Cu2 La1 (P6/mmm), (10-11) slab, 7.9 Å thick film by GGA-PBEsol => avg. NN distance r_NN 2.606 angstrom, geometric slab thickness excluding atomic radii 5.725 angstrom, shortest interatomic distance 2.406 angstrom
Cd3 S2 Se1 (Imm2), (100) slab, 10.4 Å thick film by r2SCAN meta-GGA => avg. NN distance r_NN 2.521 angstrom, geometric slab thickness excluding atomic radii 8.956 angstrom, shortest interatomic distance 2.459 angstrom
Ni1 Pt1 Si2 (Pmn2₁), (100) slab, 10.6 Å thick film by GGA-PBE => avg. NN distance r_NN 2.328 angstrom, geometric slab thickness excluding atomic radii 8.800 angstrom, shortest interatomic distance 2.233 angstrom
Mn1 Pt3, (111) film, approximately 9 Å thick, with Ta on the outermost Mn sites by GGA-PBEsol => avg. NN distance r_NN 2.671 angstrom, separation of the outermost nuclei along the surface normal 6.853 angstrom, first-neighbor distance from a substitutional site to the film's host atoms 2.656 angstrom
Al1 Cu1 Te2 (I-42d), (110) slab, 8.5 Å thick film by GGA-PBEsol => avg. NN distance r_NN 2.537 angstrom, geometric slab thickness excluding atomic radii 7.154 angstrom, shortest interatomic distance 2.487 angstrom
C1 Si2 (C222₁), (010) slab, 11.0 Å thick film by GGA-PBE => avg. NN distance r_NN 1.918 angstrom, geometric slab thickness excluding atomic radii 10.59 angstrom, shortest interatomic distance 1.888 angstrom
Ge1 Sc2 Se1 Te3 (Imm2), (010) slab, 5.8 Å thick film by r2SCAN meta-GGA => avg. NN distance r_NN 2.704 angstrom, geometric slab thickness excluding atomic radii 3.735 angstrom, shortest interatomic distance 2.544 angstrom
Fe1 Ge3 La1 (I4mm), (100) slab, 8.6 Å thick film by GGA-PBEsol => avg. NN distance r_NN 2.482 angstrom, geometric slab thickness excluding atomic radii 6.620 angstrom, shortest interatomic distance 2.269 angstrom
Pd1 Si2 Ti1 (P2₁/m), (100) slab, 9.7 Å thick film by GGA-PBEsol => avg. NN distance r_NN 2.434 angstrom, geometric slab thickness excluding atomic radii 8.293 angstrom, shortest interatomic distance 2.368 angstrom
ordered Cs₀.₂₅K₀.₇₅Cl (R-3m), (11-20) slab, 11.6 Å thick film by GGA-PBE => avg. NN distance r_NN 3.154 angstrom, geometric slab thickness excluding atomic radii 9.802 angstrom, shortest interatomic distance 3.066 angstrom
S4 Se2 Sn3 (C2/m), sheet, 2 layers thick by PBE+D3(BJ) => avg. NN distance r_NN 2.605 angstrom, separation of the outermost nuclei along the surface normal 9.239 angstrom, mean interlayer spacing ⟨d⟩ 5.924 angstrom
P2 Ta1 V1 (Imm2), (100) slab, 6.4 Å thick film by GGA-PBEsol => avg. NN distance r_NN 2.353 angstrom, geometric slab thickness excluding atomic radii 5.205 angstrom, shortest interatomic distance 2.249 angstrom
HfTaS2Te2 (P2/m), sheet, 3 layers by r²SCAN+D3(BJ) => avg. NN distance r_NN 2.593 angstrom, separation of the outermost nuclei along the surface normal 16.84 angstrom, mean interlayer spacing ⟨d⟩ 6.525 angstrom
ordered In₀.₂₅Ga₀.₇₅Sb (R3m), (11-20) slab, 8.9 Å thick film by GGA-PBE => avg. NN distance r_NN 2.702 angstrom, geometric slab thickness excluding atomic radii 7.790 angstrom, shortest interatomic distance 2.667 angstrom
SrB6 (Pm-3m), (311) surface, 3.8 Å film by r2SCAN meta-GGA => avg. NN distance r_NN 1.805 angstrom, geometric slab thickness excluding atomic radii 3.194 angstrom, shortest interatomic distance 1.522 angstrom
Au1 Pd1 Sn8 (C222), (010) slab, 5.8 Å thick film by GGA-PBEsol => avg. NN distance r_NN 2.754 angstrom, geometric slab thickness excluding atomic radii 2.751 angstrom, shortest interatomic distance 2.744 angstrom
Bi1 S3 Sb1 (Cm), sheet, 3 layers thick by PBE+D3(BJ) => avg. NN distance r_NN 2.566 angstrom, separation of the outermost nuclei along the surface normal 24.34 angstrom, mean interlayer spacing ⟨d⟩ 8.883 angstrom
Ge2 N2 O1 (Cc), (010) slab, 10.8 Å thick film by GGA-PBEsol => avg. NN distance r_NN 1.797 angstrom, geometric slab thickness excluding atomic radii 9.867 angstrom, shortest interatomic distance 1.734 angstrom
Sb1 Se4 Ta1 (Cm), sheet, 2 layers thick by PBE+D3(BJ) => avg. NN distance r_NN 2.619 angstrom, separation of the outermost nuclei along the surface normal 9.641 angstrom, mean interlayer spacing ⟨d⟩ 6.202 angstrom
VC, (001) film, about 8 Å thick, with Zr for the outermost V by GGA-PBEsol => avg. NN distance r_NN 2.049 angstrom, separation of the outermost nuclei along the surface normal 7.386 angstrom, first-neighbor distance from a substitutional site to the film's host atoms 2.103 angstrom
Co2 Ge2 Y1 (I4/mmm), (100) slab, 5.9 Å thick film by GGA-PBEsol => avg. NN distance r_NN 2.408 angstrom, geometric slab thickness excluding atomic radii 4.160 angstrom, shortest interatomic distance 2.227 angstrom
C1 Ge1 Si2 (Pmn2₁), (100) slab, 8.4 Å thick film by GGA-PBEsol => avg. NN distance r_NN 1.997 angstrom, geometric slab thickness excluding atomic radii 8.118 angstrom, shortest interatomic distance 1.805 angstrom
Al2 Cu1, (110) film, approximately 12 Å thick, with Pt on the outermost Al sites by GGA-PBEsol => avg. NN distance r_NN 2.438 angstrom, separation of the outermost nuclei along the surface normal 10.65 angstrom, first-neighbor distance from a substitutional site to the film's host atoms 2.465 angstrom
F3 Lu1 (P-3m1), (10-10) slab, 13.2 Å thick film by GGA-PBEsol => avg. NN distance r_NN 2.137 angstrom, geometric slab thickness excluding atomic radii 11.98 angstrom, shortest interatomic distance 2.095 angstrom
gamma TiAl, (110) slab, 7.9 Å thick film by GGA-PBEsol => avg. NN distance r_NN 2.755 angstrom, geometric slab thickness excluding atomic radii 5.895 angstrom, shortest interatomic distance 2.753 angstrom
BaAg2S2 (P-3m1), (11-20) surface, 4.4 Å film by GGA-PBE => avg. NN distance r_NN 2.593 angstrom, geometric slab thickness excluding atomic radii 2.224 angstrom, shortest interatomic distance 2.475 angstrom
TiCuAl (P3m1), (11-20) surface, 5.6 Å film by GGA-PBE => avg. NN distance r_NN 2.576 angstrom, geometric slab thickness excluding atomic radii 4.202 angstrom, shortest interatomic distance 2.525 angstrom
Bi1 In1 (P4/nmm), (100) slab, 14.9 Å thick film by GGA-PBE => avg. NN distance r_NN 3.126 angstrom, geometric slab thickness excluding atomic radii 12.26 angstrom, shortest interatomic distance 3.099 angstrom
Bi2 Mg1 Ti1 Zr2 (Immm), (100) slab, 6.3 Å thick film by GGA-PBE (remark: doubtful: the cell's symmetry or starting geometry may have kept it from a lower structure) => avg. NN distance r_NN 2.927 angstrom, geometric slab thickness excluding atomic radii 4.943 angstrom, shortest interatomic distance 2.801 angstrom
NiAl3 (R-3m), (11-20) surface, 7.2 Å film by GGA-PBE => avg. NN distance r_NN 2.490 angstrom, geometric slab thickness excluding atomic radii 5.716 angstrom, shortest interatomic distance 2.333 angstrom
thenardite (Na₂SO₄), (010) slab, 7.3 Å thick film by GGA-PBEsol => avg. NN distance r_NN 1.719 angstrom, geometric slab thickness excluding atomic radii 6.639 angstrom, shortest interatomic distance 1.475 angstrom
ThTe3 (P21/m), sheet, 1 layer by r²SCAN+D3(BJ) => avg. NN distance r_NN 2.976 angstrom, separation of the outermost nuclei along the surface normal 7.025 angstrom, cell length a 4.413 angstrom, lattice constant b 6.263 angstrom